crystal & symmetry & theory & result \\
\hline
In$_6$N$_3$PAs$_2$ & P31m & r2SCAN+D3(BJ)+SOC & D(E) averaged from about 0.4 eV below to about 0.4 eV above E$_F$ 0.122 states/eV per atom \\
Zn$_2$PdNiAs$_2$ & P$\bar{4}$m2 & DFT (LDA) & D(E) averaged from about 0.2 eV below to about 0.2 eV above E$_F$ 0.350 states/eV per atom \\